Calculated properties

With the study of adsorption in HSE06+D4 (starting from r2SCAN's structures), we obtain for the (001) HfTiCu surface (P4/nmm) a HSE06+D4 adsorption energy of hydrogen of -1.05 eV, a HSE06+D4 adsorption energy of nitrogen of -4.25 eV and an E$_{ads}$(H) − E$_{ads}$(N) (HSE06+D4) of 3.21 eV.

With the study of adsorption in HSE06+D4 (starting from r2SCAN+rVV10's structures), we obtain for the (001) surface of Cu2HgSnSe3S (Cm) (remark: on one of two sides that nearly tie) a HSE06+D4 adsorption energy of hydrogen of 0.89 eV.

Calculations on the (001) surface of stannite Cu2CdGeSe4 (I-42m) (slab: large) with the study of adsorption in HSE06+D4 (starting from r2SCAN's structures) yield a HSE06+D4 adsorption energy of hydrogen of 1.209 eV.

With the study of adsorption in HSE06+D4 (starting from r2SCAN's structures), we obtain for the (10$\bar{1}$0) InHf$_{3}$N$_{2}$ surface (P6$_{3}$/mmc) a HSE06+D4 adsorption energy of hydrogen of -0.84 eV.

Calculations on the (001) ZrSnSe$_{4}$ surface (P2/m) (slab: large) with the study of adsorption in HSE06+D4 (starting from r2SCAN+rVV10's structures) yield a HSE06+D4 adsorption energy of hydrogen of 0.18 eV.

With the study of adsorption in HSE06+D4 (starting from r2SCAN's structures), we obtain for the (0001) DyAl$_{2}$Si$_{2}$ surface (P$\bar{3}$m1) a HSE06+D4 adsorption energy of hydrogen of -0.291 eV.

With the study of adsorption in HSE06+D4 (starting from r2SCAN's structures), we obtain for the (100) SrLaInO$_{4}$ surface (Pca2$_{1}$) (slab: large) (remark: at this coverage) a HSE06+D4 adsorption energy of hydrogen of 0.64 eV.

Calculations on the (10-10) surface of Nb2GaC MAX phase (P63/mmc) with the study of adsorption in HSE06+D4 (starting from r2SCAN's structures) yield a HSE06+D4 adsorption energy of hydrogen of -0.49 eV.

With the study of adsorption in HSE06+D4 (starting from r2SCAN's structures), we obtain for the (010) surface of Rh6In5Ga (Cmmm) a HSE06+D4 adsorption energy of hydrogen of -0.51 eV, a ΔE$_{ads}$(CO) at the HSE06-D4 level of -1.969 eV and a HSE06-D4 adsorption energy of H relative to that of CO of 1.46 eV.

Calculations on the (1-11) surface of Ni8GeSi7 (P-1) with the study of adsorption in HSE06+D4 (starting from r2SCAN's structures) yield a HSE06+D4 adsorption energy of hydrogen of -0.61 eV, a HSE06+D4 adsorption energy of sulfur of -1.81 eV and an E$_{ads}$(H) − E$_{ads}$(S) (HSE06+D4) of 1.20 eV.

Calculations on the (100) surface of lead zirconate (PbZrO$_{3}$) (Amm2) with the study of adsorption in HSE06+D4 (starting from r2SCAN's structures) yield a HSE06+D4 adsorption energy of hydrogen of -0.008 eV.

With the study of adsorption in HSE06+D4 (starting from r2SCAN+rVV10's structures), we obtain for the (110) chalcopyrite magnesium germanium phosphide surface a HSE06+D4 adsorption energy of hydrogen of -0.27 eV.